When EtNH2 adsorbed on Ru(0001), with a quarter layer of O in hcp hollows (2×2) (undissociated, 0.99 molecules/nm²) is calculated with r2SCAN+rVV10, the net Bader charge of the adsorbate is 0.17 e and the ΔΦ_ads is -1.03 eV.